Sc₅Sb₃S (P3̄1m, No. 162), phosphorus incorporated on the sulfur sublattice, 1 in 6 | DFT-PBEsol | ΔE_sub: 1.18 eV
YScN₂ (I4₁/amd, No. 141), (110) surface, 13.3 Å film | DFT-r2SCAN | surface energy: 2.33 J/m²
Ag₄CuZn₅ (P4/mmm, No. 123), (110) surface, 8.4 Å film | r²SCAN+SOC (remark: doubtful: it includes the strain energy of another functional's geometry) | surface energy: 1.07 J/m²
La₂MnRh₄Ge₃ (P4̄m2, No. 115), neutral missing rhodium atom (site 2 of 3), 30-atom cell | DFT-PBEsol (remark: not the ground state) | density of states within about 0.4 eV of the Fermi energy: 0.667 states/eV per atom | spin polarization near EF: -6.86 % | net spin magnetic moment per cell: 11.05 μB | largest local spin magnetic moment μ_spin: 3.528 μB
ThFe₂Ge₂ (I4/mmm, No. 139), indium incorporated on the germanium sublattice, 1 in 10 | DFT-r2SCAN | ΔE_sub: 1.93 eV
Mg3Cd2Zn3O8 (Cm), N substituting for O (site 4 of 8), 1 in 16 | DFT-r2SCAN | net spin magnetic moment per cell: 1 μB | largest local spin magnetic moment μ_spin: 0.620 μB
ordered Mg₀.₂₅Zn₀.₅Hg₀.₂₅Se₀.₅Te₀.₅ (Pm, No. 6) | DFT (LDA) | directional harmonic mean hole mass ⟨1/mh*⟩⁻¹: 0.145 mₑ
CaMgSi₂P₄ (I4̄, No. 82) | PET-OMat-S (machine-learned potential) (remark: without LO-TO splitting) | top zone-centre optical mode: 496 1/cm
SrCoAsO₆ (P312, No. 149), (112̄0) surface, 9.7 Å film | DFT-PBEsol | largest local spin magnetic moment μ_spin: 1.124 μB
RuCuAl₃ (I4mm, No. 107), iron incorporated on the ruthenium sublattice, 1 in 5 | DFT-PBEsol | lattice parameter along the a axis: 3.107 Å | unit-cell edge length c: 13.86 Å | ⟨dNN⟩ (dopant site, 14-fold coordination): 2.738 Å | relative change in mean atomic volume: -0.982 %
CrRh₂, slab model of the (101̄0) surface, about 12 Å thick, with Pt for the outermost Rh | DFT-PBEsol | mean nearest-neighbor separation: 2.504 Å | thickness d from the bottommost to the topmost atom: 10.62 Å | distance from a substituted site to the nearest host atom in the film: 2.551 Å
RhPtNiGa (F4̄3m, No. 216) | DFT-r2SCAN | lattice parameter along the a axis: 5.976 Å
Ag₂Te₂Se (C2/m, No. 12), (010) surface, 8.2 Å film | DFT-HSE06 | workfunction: 5.25 eV
ordered TaW₀.₅Mo₀.₅ (P4/mmm, No. 123), (110) surface, 6.8 Å film | DFT-PBEsol | density of states within about 0.2 eV of the Fermi energy: 0.998 states/eV per atom
Ti3Fe2Ru4Si3 (Imm2) | r²SCAN+rVV10 | average volume per atom: 12.6 Å³ per atom
CsLiSnCl₆ (P312, No. 149), (112̄0) surface, 13.0 Å film | DFT-HSE06 | mean nearest-neighbor separation: 2.491 Å | film thickness measured between the outermost atomic centers: 13.06 Å | smallest interatomic separation: 2.170 Å
ScCu₄P₂ (P4₂/mnm, No. 136), neutral phosphorus on the copper site, 28-atom cell | DFT-r2SCAN | density of states within about 0.4 eV of the Fermi energy: 0.241 states/eV per atom
CdHg2SeO6 (P-1) | DFT-r2SCAN | theoretical VBM–CBM gap: 1.56 eV
BaSr2Cd6N6 (P-31m) | DFT-r2SCAN | average volume per atom: 17.1 Å³ per atom
Sc3ZrPd12 (P4/mmm), Ti substituting for Sc (site 2 of 2), 1 in 6 | BEEF-vdW (remark: doubtful: it includes the strain energy of another functional's geometry) | ΔE_sub: 0.86 eV
HfOsAs (P6̄2m, No. 189) | optB88-vdW | density of states within about 0.2 eV of the Fermi energy: 0.565 states/eV per atom
WMoSi4C6 (P3m1), neutral C vacancy (site 2 of 6), 48-atom cell | DFT-PBEsol | density of states within about 0.4 eV of the Fermi energy: 0.336 states/eV per atom
Zr₄Cu₃ (I4/mmm, No. 139) | MACE-MPA-0 (machine-learned potential) (remark: without LO-TO splitting) | top zone-centre optical mode: 175 1/cm
La₆CSb₂, slab model of the (111) surface, about 12 Å thick (on the ordered crystal's own axes), with Y for the outermost La | DFT-r2SCAN | density of states within about 0.2 eV of the Fermi energy: 0.971 states/eV per atom